DFT results

r²SCAN predicts that Ba2 Fe1 O6 Os1 in R-3m, rhombohedral has a largest atomic moment of 3.82 μB and a magnetisation of 0.00 T.
r²SCAN predicts that Ca2MnPdSi in Cmcm has a largest atomic moment of 3.68 μB, a magnetisation of 0.00 T, a size of the spin polarisation at Fermi level of 0.0 % and a lead of parallel spins over the best other order of -244 meV per magnetic atom.
r²SCAN predicts that CrH2 in I4/mmm has a largest atomic moment of 2.45 μB, a magnetisation of 0.00 T, a size of the spin polarisation at Fermi level of 0.0 % and a lead of parallel spins over the best other order of -9.4 meV per magnetic atom.
r²SCAN+U gives F7 Mn2 in P-1, triclinic a largest atomic moment of 2.90 μB, a magnetisation of 0.71 T and a lead of parallel spins over the best other order of 2 meV per magnetic atom.
r²SCAN+rVV10 gives Bi1 Cu2 K1 O4 in P4/mmm, tetragonal a largest atomic moment of 0.48 μB, a magnetisation of 0.00 T and a lead of parallel spins over the best other order of -41.9 meV per magnetic atom.
r²SCAN gives Lu2 Mn1 O4 in Fd-3m, cubic a largest atomic moment of 4.14 μB, a magnetisation of 0.00 T and a lead of parallel spins over the best other order of -5 meV per magnetic atom.
r²SCAN gives Cs4Fe4O7F2 in P321 a largest atomic moment of 3.50 μB, a magnetisation of 0.00 T and a lead of parallel spins over the best other order of -458 meV per magnetic atom.
r²SCAN predicts that Ba2 Mo1 O6 Ta1 in Cmmm, orthorhombic has a largest atomic moment of 1.30 μB, a magnetisation of 0.00 T and a lead of parallel spins over the best other order of -352 meV per magnetic atom.
r²SCAN gives Co1 F4 Tl2 in I4/mmm, tetragonal a largest atomic moment of 2.57 μB and a magnetisation of 0.00 T.
r²SCAN+rVV10 gives Br1 Fe2 N1 in Pna21, orthorhombic a largest atomic moment of 2.91 μB, a magnetisation of 0.00 T and a lead of parallel spins over the best other order of -330 meV per magnetic atom.
r²SCAN predicts that Cr2 O1 Rb1 Se2 in P4/mmm, tetragonal has a largest atomic moment of 2.66 μB, a magnetisation of 0.00 T, a size of the spin polarisation at Fermi level of 0.0 % and a lead of parallel spins over the best other order of -91 meV per magnetic atom.
r²SCAN+U predicts that K1 Mn1 O8 S2 in C2/m, monoclinic has a largest atomic moment of 3.45 μB, a magnetisation of 0.00 T and a lead of parallel spins over the best other order of -4 meV per magnetic atom.
r²SCAN+U predicts that Mo7 O43 P12 in Pm, monoclinic (remark: the magnetic order is undecided) has a largest atomic moment of 1.71 μB, a magnetisation of 0.00 T and a lead of parallel spins over the best other order of 0.0 meV per magnetic atom.
GGA-PBE gives Fe1 Li3 P2 in Pn-3m, cubic a largest atomic moment of 2.94 μB, a magnetisation of 0.00 T and a lead of parallel spins over the best other order of -370 meV per magnetic atom.
r²SCAN gives As1 Fe1 K1 in P4/nmm, tetragonal a largest atomic moment of 3.04 μB, a magnetisation of 0.00 T and a lead of parallel spins over the best other order of -323 meV per magnetic atom.
r²SCAN predicts that F6 Np1 Tl2 in Cmcm, orthorhombic has a largest atomic moment of 2.57 μB, a magnetisation of 0.00 T and a lead of parallel spins over the best other order of -2 meV per magnetic atom.